* ordered Sn0.25Si0.75 [P3m1, no. 156], substitutional Sb on the Sn site, on 1 of 9 sublattice sites: PBE0 largest spin moment on one atom 0.038 μB